DFT results

BiLa<sub>3</sub>Rb<sub>4</sub>S<sub>8</sub> (space group R-3m) by r2SCAN+rVV10 => energy above the convex hull 0.0 meV/atom, E<sub>coh</sub> per atom 4.57 eV per atom, theoretical density 4.26 g/cc, formation energy per atom including spin-orbit coupling -1.854 eV per atom
Fe<sub>3</sub>Ge<sub>2</sub>O<sub>8</sub> (space group P2<sub>1</sub>/c) by r2SCAN+U => m<sub>e</sub>* (DOS) 7.7 m_e, N<sub>c</sub> at 300 K 5.3e+20 cm^-3, CB1–CB2 separation within the CBM spin channel 0.00 eV, separation between the spin-up and spin-down conduction band minima 0.09 eV, m<sub>h</sub>* 44 m_e, m<sub>h</sub>* (DOS) 15 m_e